HSE06-D3(BJ)//r2SCAN+rVV10 with a CCSD(T) cluster correction gives the etch step (*N)2(*NH)SiCl + HF(g) + H2O(g) → (*N)2(*NH)SiF + HCl(g) + H2O(g) (HF replacing Cl, with H2O as the proton's relay) on β-Si3N4(0001) with a mixed termination of 6.0 NH2 nm⁻² and 6.0 NH nm⁻² (supercell cross-section 1.50 nm²) (remark: not checked against measurements) a total adsorption energy of the two co-adsorbed reactants (negative for exothermic adsorption) of -1.32 eV.

RPBE//r2SCAN+rVV10 predicts that the etch step (*Ge)2(*GeF)GeF + H2O(g) + H2O(g) → (*Ge)2(*GeF)Ge(OH) + HF(g) + H2O(g) (H2O replacing F, with a second H2O as the proton's relay) on (2×1)-reconstructed Ge(100) surface with each dimer atom capped by a single F (supercell cross-section 1.28 nm²) (remark: not checked against measurements) has a total adsorption energy of the two co-adsorbed reactants (negative for exothermic adsorption) of -0.34 eV, an overall reaction energy (isolated reactants to isolated products) of 0.21 eV, an energy change on forming the adsorbed products from the separated reactants of -0.29 eV and a total desorption energy of the two gaseous products of 0.51 eV.

RPBE//r2SCAN+rVV10 predicts that the reaction O-H* + Si(OMe)4 + MeNH2 → O-Si(OMe)3* + MeOH + MeNH2 (first ligand exchange) on (101) face of α-cristobalite (SiO2) bearing 4.9 single silanols (≡Si–OH) per square nanometre (slab area 1.63 nm² per cell) (remark: not checked against measurements) has an E_coads of both molecules prior to reaction, negative for binding of -0.13 eV, an overall reaction energy ΔE (isolated reactants → isolated products) of -0.08 eV, a ΔE from infinitely separated reactants to infinitely separated products for the best of the sites tested of -0.21 eV, a pre-desorption reaction energy E_rxn (vs. separated reactants) of -0.69 eV and a desorption energy of both gaseous products of 0.61 eV.

rev-vdW-DF2//r2SCAN+rVV10 predicts that the etch step (*Si)(*SiH)2SiH + H2O(g) + NH3(g) → (*Si)(*SiH)2Si(OH) + H2(g) + NH3(g) (H2O replacing H, with NH3 as the proton's relay) on H-terminated Si(110) (one H per surface Si atom) (supercell cross-section 1.25 nm²) (remark: not checked against measurements) has a total adsorption energy of the two co-adsorbed reactants (negative for exothermic adsorption) of -0.58 eV, an overall reaction energy (isolated reactants to isolated products) of -0.61 eV, an energy change on forming the adsorbed products from the separated reactants of -0.71 eV and a total desorption energy of the two gaseous products of 0.10 eV.

rev-vdW-DF2//r2SCAN+rVV10 gives the etch step (*O)2Si(OH)2 + H2O(g) + H2O(g) → (*O)Si(OH)3 + *OH + H2O(g) (H2O breaking the Si-O back bond, with a second H2O as the proton's relay; once the site has reacted with 1 H2O) on amorphous Si2N2O surface with 1.7 NH2/nm², 3.4 OH/nm² and 3.4 NH/nm² (scission of the 1.65 Å bond at the Si with starting Si-O bonds of 1.61, 1.62, 1.64 and 1.65 Å, in-plane cell area 1.18 nm²) (remark: not checked against measurements; one patch of a glass that a learned potential made; one site of one small amorphous model; the reference surface relaxed to a lower form; the surface is metastable, as it has a lower form) a total adsorption energy of the two co-adsorbed reactants (negative for exothermic adsorption) of -1.39 eV and a reaction energy E_rxn (separated reactants to separated products, best of the sites sampled) of -1.01 eV.

r2SCAN+rVV10 predicts that the etch step *Al + *NH + HF(g) + NH3(g) → *Al-F + *NH-H + NH3(g) (HF splitting its H-F bond over Al and NH, with NH3 as the proton's relay) on AlN(10-10) surface with one NH2 on every surface Al atom and one H on every surface N atom (supercell cross-section 0.93 nm²) (remark: not checked against measurements) has a total adsorption energy of the two co-adsorbed reactants (negative for exothermic adsorption) of -1.23 eV.